Simulation summary

optB86b-vdW gives bilayer H-WTe2 at 0° twist with one layer sliding from the AbA BcB to the AbA CaC configuration (sites lettered from the bottom, anions in capitals) (remark: not checked against measurements; sensitive to the choice of valence shells) a shear DW energy (FK model) of 0.949 eV/nm, a tensile domain wall energy γDW from the Frenkel-Kontorova model of 1.468 eV/nm and a domain wall (DW) width (tensile type, Frenkel-Kontorova estimate) of 5.59 nm.
LDA predicts that R-type (parallel) bilayer GaS sliding from the AbbA BccB state to the AbbA CaaC state (under a vertical pressure of 8 GPa, sites lettered from the bottom, anions in capitals) (remark: not checked against measurements) has a shear DW energy (FK model) of 1.666 eV/nm, a tensile domain wall energy γDW from the Frenkel-Kontorova model of 2.702 eV/nm and a domain wall (DW) width (tensile type, Frenkel-Kontorova estimate) of 2.94 nm.